Computed values

| formula | system | method | remark | result |
|---|---|---|---|---|
| R3m InGaZnO4 with 25% of the Ga atoms replaced by Zr (3.1×10²¹ cm⁻³) | host crystal with unmixed Ga and Zn layers at its undoped r2SCAN lattice constants, regularly spaced neutral dopants, without spin-orbit effects | r2SCAN | the same calculation in HSE06 missed its lab check | Moss–Burstein shift from rigid-band filling of the pure host to the same electron concentration 1.984 eV; Drude effective mass of the dopant-free host with as many conduction electrons, modelled with rigid bands 0.659 mₑ; unscreened plasma energy of the undoped host in the rigid-band approximation at the same electron concentration 2.53 eV |
| Ge (Fd-3m) with P on 1.56% of the Ge sites (6.8×10²⁰ cm⁻³) | periodic array of neutral dopants, at the undoped r2SCAN lattice, no spin-orbit coupling, conduction band edge taken at L | HSE06 on r2SCAN geometries | this method missed its lab check | Moss–Burstein shift from rigid-band filling of the pure host to the same electron concentration 0.461 eV; Drude effective mass of the dopant-free host with as many conduction electrons, modelled with rigid bands 0.167 mₑ; unscreened plasma energy of the undoped host in the rigid-band approximation at the same electron concentration 2.37 eV |
| antimony-doped germanium (Fd-3m) with a substitutional dopant concentration of 3.4×10²⁰ cm⁻³ (0.781 at.%) | neutral dopants on a regular lattice, r2SCAN cell of the dopant-free crystal, SOC off, L valley used for the CBM | r2SCAN | the same calculation in HSE06 missed its lab check | Moss–Burstein shift from rigid-band filling of the pure host to the same electron concentration 0.373 eV; Drude effective mass of the dopant-free host with as many conduction electrons, modelled with rigid bands 0.146 mₑ; unscreened plasma energy of the undoped host in the rigid-band approximation at the same electron concentration 1.80 eV |
| Al-doped ZnO (P63mc, 6.25% of Zn sites substituted, 2.6×10²¹ cm⁻³) | periodically repeated neutral dopants, lattice constants fixed at the undoped r2SCAN values, no SOC | LAK on r2SCAN geometries | the same calculation in HSE06 missed its lab check | Moss–Burstein shift from rigid-band filling of the pure host to the same electron concentration 1.965 eV; Drude effective mass of the dopant-free host with as many conduction electrons, modelled with rigid bands 0.579 mₑ; unscreened plasma energy of the undoped host in the rigid-band approximation at the same electron concentration 2.51 eV |
| F-43m InP containing 6.1×10²⁰ cm⁻³ of Mg_In defects (3.12% of In sites) | periodic doping, neutral charge state, lattice vectors held at pristine r2SCAN+rVV10 values, SOC off | LAK on r2SCAN geometries | the same calculation in HSE06 missed its lab check | optical band gap widening 0.351 eV; m*_opt (holes) 0.570 mₑ; unscreened plasma frequency 1.22 eV |
| InGaZnO4 (R3m) with Sb on 11.1% of the Zn sites (1.4×10²¹ cm⁻³) | crystal with Ga and Zn in separate layers, periodic array of neutral dopants, at the undoped r2SCAN lattice, no spin-orbit coupling | TASK on r2SCAN geometries | the same calculation in HSE06 missed its lab check | Moss–Burstein shift from rigid-band filling of the pure host to the same electron concentration 1.265 eV; Drude effective mass of the dopant-free host with as many conduction electrons, modelled with rigid bands 0.476 mₑ; unscreened plasma energy of the undoped host in the rigid-band approximation at the same electron concentration 1.99 eV |
| bromine-doped SnO2 (space group P42/mnm) with 3.12% of the oxygen substituted (1.7×10²¹ dopant atoms/cm³) | periodic array of neutral dopants, at the undoped r2SCAN lattice, site symmetry m, no spin-orbit coupling | LAK on r2SCAN geometries | the same calculation in HSE06 missed its lab check; another form is close in energy, and other methods may prefer it | Moss–Burstein shift from rigid-band filling of the pure host to the same electron concentration 1.776 eV; Drude effective mass of the dopant-free host with as many conduction electrons, modelled with rigid bands 0.454 mₑ; unscreened plasma energy of the undoped host in the rigid-band approximation at the same electron concentration 2.29 eV |
| β-Ga2O3 (space group C2/m) doped with 9.5×10²⁰ cm⁻³ H substituting for 1.67% of the O | periodic supercell, dopant charge state q = 0, site next to 3 Ga (1 on tetrahedral sites), undoped r2SCAN cell parameters, site point group m, SOC not included | TASK on r2SCAN geometries | the same calculation in HSE06 missed its lab check; another form is close in energy, and other methods may prefer it | Moss–Burstein shift from rigid-band filling of the pure host to the same electron concentration 0.982 eV; Drude effective mass of the dopant-free host with as many conduction electrons, modelled with rigid bands 0.438 mₑ; unscreened plasma energy of the undoped host in the rigid-band approximation at the same electron concentration 1.73 eV |
| SnO2 (P42/mnm) with Ta on 2.08% of the Sn sites (5.7×10²⁰ cm⁻³) | periodic array of neutral dopants, at the undoped r2SCAN lattice, no spin-orbit coupling | r2SCAN | the same calculation in HSE06 missed its lab check | Moss–Burstein shift from rigid-band filling of the pure host to the same electron concentration 1.027 eV; Drude effective mass of the dopant-free host with as many conduction electrons, modelled with rigid bands 0.344 mₑ; unscreened plasma energy of the undoped host in the rigid-band approximation at the same electron concentration 1.52 eV |
| ZnO (P63mc) with Hf on 1.39% of the Zn sites (5.9×10²⁰ cm⁻³) | periodic array of neutral dopants, at the undoped r2SCAN lattice, no spin-orbit coupling | TASK on r2SCAN geometries | the same calculation in HSE06 missed its lab check | Moss–Burstein shift from rigid-band filling of the pure host to the same electron concentration 1.281 eV; Drude effective mass of the dopant-free host with as many conduction electrons, modelled with rigid bands 0.460 mₑ; unscreened plasma energy of the undoped host in the rigid-band approximation at the same electron concentration 1.88 eV |
| aluminum-doped germanium (Fd-3m) with a substitutional dopant concentration of 8.1×10²⁰ cm⁻³ (1.85 at.%) | neutral dopants on a regular lattice, r2SCAN cell of the dopant-free crystal, SOC off, L valley used for the CBM | r2SCAN | the same calculation in HSE06 missed its lab check | blue shift of the absorption edge of the undoped host at the same hole concentration in jellium 0.685 eV; optical effective mass m*_opt of the dopant-free host with as many holes and a uniform neutralizing background 0.294 mₑ; bare plasma energy of the undoped host with the same number of holes in jellium 1.95 eV |
| F-43m GaAs containing 6.9×10²⁰ cm⁻³ of Cd_Ga defects (3.12% of Ga sites) | periodically repeated neutral dopants, lattice constants fixed at the undoped r2SCAN values, no SOC | TASK on r2SCAN geometries | the same calculation in HSE06 missed its lab check | optical bandgap increase with E_F lowered rigidly in the undoped host bands to give the same hole count 0.421 eV; rigid-band m*_opt of the dopant-free host at matched hole concentration 0.400 mₑ; unscreened free-carrier plasma energy from rigid emptying of the undoped host's valence bands to the same hole concentration 1.54 eV |
| R3m InGaZnO4 with 6.25% of the O atoms replaced by F (3.1×10²¹ cm⁻³) | crystal with Ga and Zn in separate layers, periodic array of neutral dopants, site beside 1 Ga and 3 Zn, at the undoped r2SCAN lattice, site symmetry 3m, no spin-orbit coupling | r2SCAN | the same calculation in HSE06 missed its lab check; another form is close in energy, and other methods may prefer it | Moss–Burstein shift from rigid-band filling of the pure host to the same electron concentration 1.984 eV; Drude effective mass of the dopant-free host with as many conduction electrons, modelled with rigid bands 0.659 mₑ; unscreened plasma energy of the undoped host in the rigid-band approximation at the same electron concentration 2.53 eV |
| InGaZnO4 (R3m) with Nb on 6.25% of the Ga sites (7.7×10²⁰ cm⁻³) | crystal with Ga and Zn in separate layers, periodic array of neutral dopants, at the undoped r2SCAN lattice, site symmetry m, no spin-orbit coupling | TASK on r2SCAN geometries | the same calculation in HSE06 missed its lab check; another form is close in energy, and other methods may prefer it | Moss–Burstein shift from rigid-band filling of the pure host to the same electron concentration 0.922 eV; Drude effective mass of the dopant-free host with as many conduction electrons, modelled with rigid bands 0.402 mₑ; unscreened plasma energy of the undoped host in the rigid-band approximation at the same electron concentration 1.62 eV |
| F-43m GaAs containing 8.1×10²⁰ cm⁻³ of Mg_Ga defects (3.7% of Ga sites) | periodically repeated neutral dopants, lattice constants fixed at the undoped r2SCAN values, no SOC | HSE06 on r2SCAN geometries | this method missed its lab check | optical bandgap increase with E_F lowered rigidly in the undoped host bands to give the same hole count 0.480 eV; rigid-band m*_opt of the dopant-free host at matched hole concentration 0.408 mₑ; unscreened free-carrier plasma energy from rigid emptying of the undoped host's valence bands to the same hole concentration 1.66 eV |
| InAs (space group F-43m) doped with Be to 1.1×10²¹ cm⁻³ (6.25% substitution of In) | periodic doping, neutral charge state, lattice vectors held at pristine r2SCAN+rVV10 values, SOC off | r2SCAN | the same calculation in HSE06 missed its lab check | optical band gap widening 0.615 eV; m*_opt (holes) 0.518 mₑ; unscreened plasma frequency 1.72 eV |
| Si-substituted β-Ga2O3 (C2/m, Si on Ga sites, Si/(Si+Ga) = 4.17 at.%, 1.6×10²¹ cm⁻³) | periodic supercell, dopant charge state q = 0, site next to 4 O, undoped r2SCAN cell parameters, site point group m, SOC not included | TASK on r2SCAN geometries | the same calculation in HSE06 missed its lab check | Moss–Burstein shift from rigid-band filling of the pure host to the same electron concentration 1.293 eV; Drude effective mass of the dopant-free host with as many conduction electrons, modelled with rigid bands 0.492 mₑ; unscreened plasma energy of the undoped host in the rigid-band approximation at the same electron concentration 2.11 eV |
| InGaZnO4 (R3m) doped with hydrogen to 7.7×10²⁰ atoms/cm³ (1.56% of the oxygen sites) | crystal with Ga and Zn in separate layers, periodic array of neutral dopants, site beside 1 Ga and 3 Zn, at the undoped r2SCAN lattice, no spin-orbit coupling | LAK on r2SCAN geometries | the same calculation in HSE06 missed its lab check | Moss–Burstein shift from rigid-band filling of the pure host to the same electron concentration 0.979 eV; Drude effective mass of the dopant-free host with as many conduction electrons, modelled with rigid bands 0.394 mₑ; unscreened plasma energy of the undoped host in the rigid-band approximation at the same electron concentration 1.64 eV |
| Ia-3 phase of In2O3 in which hydrogen substitutes for 4.17% of the oxygen atoms (1.9×10²¹ dopants per cm³) | periodically repeated neutral dopants, lattice constants fixed at the undoped r2SCAN values, no SOC | TASK on r2SCAN geometries | the same calculation in HSE06 missed its lab check | Moss–Burstein shift from rigid-band filling of the pure host to the same electron concentration 1.623 eV; Drude effective mass of the dopant-free host with as many conduction electrons, modelled with rigid bands 0.461 mₑ; unscreened plasma energy of the undoped host in the rigid-band approximation at the same electron concentration 2.39 eV |
| Ia-3 phase of In2O3 in which chlorine substitutes for 4.17% of the oxygen atoms (1.9×10²¹ dopants per cm³) | periodically repeated neutral dopants, lattice constants fixed at the undoped r2SCAN values, no SOC | LAK on r2SCAN geometries | the same calculation in HSE06 missed its lab check | Moss–Burstein shift from rigid-band filling of the pure host to the same electron concentration 1.680 eV; Drude effective mass of the dopant-free host with as many conduction electrons, modelled with rigid bands 0.463 mₑ; unscreened plasma energy of the undoped host in the rigid-band approximation at the same electron concentration 2.39 eV |
| R3m InGaZnO4 with 25% of the Ga atoms replaced by Si (3.1×10²¹ cm⁻³) | host crystal with unmixed Ga and Zn layers at its undoped r2SCAN lattice constants, regularly spaced neutral dopants, without spin-orbit effects | HSE06 on r2SCAN geometries | this method missed its lab check | Moss–Burstein shift from rigid-band filling of the pure host to the same electron concentration 2.012 eV; Drude effective mass of the dopant-free host with as many conduction electrons, modelled with rigid bands 0.637 mₑ; unscreened plasma energy of the undoped host in the rigid-band approximation at the same electron concentration 2.58 eV |
| R3m InGaZnO4 with 11.1% of the Ga atoms replaced by Hf (1.4×10²¹ cm⁻³) | host crystal with unmixed Ga and Zn layers at its undoped r2SCAN lattice constants, regularly spaced neutral dopants, without spin-orbit effects | LAK on r2SCAN geometries | the same calculation in HSE06 missed its lab check | Moss–Burstein shift from rigid-band filling of the pure host to the same electron concentration 1.323 eV; Drude effective mass of the dopant-free host with as many conduction electrons, modelled with rigid bands 0.466 mₑ; unscreened plasma energy of the undoped host in the rigid-band approximation at the same electron concentration 2.01 eV |
| Lu-doped ZnO (P63mc, 2.78% of Zn sites substituted, 1.2×10²¹ cm⁻³) | periodically repeated neutral dopants, lattice constants fixed at the undoped r2SCAN values, no SOC | HSE06 on r2SCAN geometries | this method missed its lab check | Moss–Burstein shift from rigid-band filling of the pure host to the same electron concentration 1.320 eV; Drude effective mass of the dopant-free host with as many conduction electrons, modelled with rigid bands 0.447 mₑ; unscreened plasma energy of the undoped host in the rigid-band approximation at the same electron concentration 1.90 eV |
| R3m InGaZnO4 with 2.78% of the O atoms replaced by F (1.4×10²¹ cm⁻³) | crystal with Ga and Zn in separate layers, periodic array of neutral dopants, site beside 1 Ga and 3 Zn, at the undoped r2SCAN lattice, site symmetry m, no spin-orbit coupling | TASK on r2SCAN geometries | the same calculation in HSE06 missed its lab check; another form is close in energy, and other methods may prefer it | Moss–Burstein shift from rigid-band filling of the pure host to the same electron concentration 1.265 eV; Drude effective mass of the dopant-free host with as many conduction electrons, modelled with rigid bands 0.476 mₑ; unscreened plasma energy of the undoped host in the rigid-band approximation at the same electron concentration 1.99 eV |